Compound & Space group & Functional & Overall proportion of CBM spin polarization along one axis from HSE06 [%] & Valley splitting energy at the top of the valence band with the HSE06 hybrid functional [meV] & Eg^dir − Eg (HSE06+SOC) [eV] \\
\hline
Pb₂AgSeI₃ & No. 156 & HSE06 with spin-orbit coupling & 50 & 0.000 & 0.00 \\